- C9H6BrNO (space group P21/c): r2SCAN+rVV10 average electron effective mass 5.00 m0
- RbKSiSe3 (space group C2/m): r2SCAN+rVV10 shifted to the HSE06 gap energy at which direct absorption first reaches 1 per micrometre 3.39 eV, calculated energy difference ΔE (absorption onset minus band gap) 0.55 eV, energy at which direct absorption first reaches 10 per micrometre 4.17 eV, direct-transition absorption coefficient α(589 nm) 0.00 per μm, ideal solar cell efficiency for a 0.5 μm thick absorber with direct absorption only 1.6 %